Computed values

bare TiN(100), bis(cyclopentadienyl)dihydridomolybdenum adsorbed on a full inhibitor layer of bis(dimethylamino)dimethylsilane (bound by SiMe2(NMe2)2 → SiC4H12N* + C2H6N*; 1.1 per nm²), less one molecule per cell,, 1.78 nm² cell / r2SCAN+rVV10 / shortest distance from the molecule's H to the surface's Ti: 1.97 Å / shortest distance from the molecule's C to the surface's Ti: 2.39 Å / shortest distance from the molecule's Mo to the surface's N: 2.16 Å / height of the precursor's Mo above the undisturbed layer's top heavy atom: -0.8 Å / net Bader charge of the adsorbed molecule: -0.94 e